GeAsSe, P_As in a sheet, site fraction 1/12 by SevenNet-0 (machine-learned potential) -> substitutional energy 0.13 eV
Cs2AuBi [Cmcm], Sb substituting for Bi, 1 in 8 by DFT-PBEsol -> substitutional energy -0.29 eV
Ti3Zn2O [P4132], Ga substituting for Zn, 1 in 8 by r²SCAN+rVV10 -> substitutional energy -0.75 eV
Be2HgZnTe4 [P3m1], As substituting for Te (next to 1 Be and 3 Zn), 1 in 16 by hybrid DFT (HSE06) (remark: doubtful: it includes the strain energy of another functional's geometry) -> substitutional energy 0.90 eV
Cu2ZnSnSe4 [I-42m], V substituting for Cu, 1 in 8 by r²SCAN+D3(BJ)-ATM (remark: doubtful: it includes the strain energy of another functional's geometry) -> substitutional energy 0.37 eV
Zn₆STe₅ [Pm, no. 6], Al_Zn (site 5 of 6), site fraction 1/12 by PET-MAD-S 1.6 (machine-learned potential) -> substitutional energy 0.38 eV
thallium monotelluride [C2/c, no. 15], Bi_Tl, site fraction 1/16 by hybrid DFT (HSE06) (remark: doubtful: the k-mesh, or the interpolation on it, may be too coarse) -> substitutional energy 0.35 eV
xifengite (Fe₅Si₃), Be_Si, site fraction 1/12 by DFT (r2SCAN) (remark: doubtful: the reference from which the result counts may be unsound) -> substitutional energy 0.39 eV